Calculated properties

* bare TiN(100) versus amorphous SiO2 with 4.1 OH per nm², initial uptake of MoOCl4 after the inhibitor ethanol (100 Pa; a full layer wherever it stays), precursor at 10 Pa: transition-state theory on optB88-vdW//r2SCAN+rVV10 (no better than guessing on published processes) (remark: r2SCAN+rVV10 missed its lab check on sticking probabilities; first steps on ideal surfaces, not a film's selectivity; one patch of a glass that a learned potential made; the limits are for a further step that takes 1 s or no time; the slab has a lower form; this approach missed its lab check on selectivity; uptake on TiN(100) is rough) lower-bound log₁₀ uptake-rate ratio, TiN(100)/SiO₂, at 250 °C -4.4, upper estimate of the log10 relative uptake rate, TiN (100) versus SiO₂, at 250 °C 1.1